Computed values

Task: estimate the PBEsol on HSE06 geometries result for a C-vacancy complex in diamond-cubic germanium (at the measured lattice, charge -3, spin 1/2, about Cs symmetry, nucleus: Ge with 1 C at 1.99 Å and 3 Ge at 2.49 to 2.51 Å, 1.99 Å from the atom with the most spin, mean of 3 alike) (remark: the isotropic part lacks core polarization).
Answer: ⁷³Ge isotropic HF parameter a 5.36 MHz and anisotropic ⁷³Ge hyperfine coupling constant b (A∥ = a + 2b) -0.06 MHz

Q: What does hybrid DFT (HSE06) give for Al on Ge's site in alpha-quartz GeO2 (space group P3121) (charge +1, spin 1, about C2 symmetry, nucleus: Ge with 4 O at 1.71 to 1.86 Å, 1.86 Å from the atom with the most spin, mean of 2 alike) (remark: the isotropic part lacks core polarization)?
A: The ⁷³Ge isotropic HF parameter a is 5.78 MHz and the anisotropic ⁷³Ge hyperfine coupling constant b (A∥ = a + 2b) is 0.18 MHz.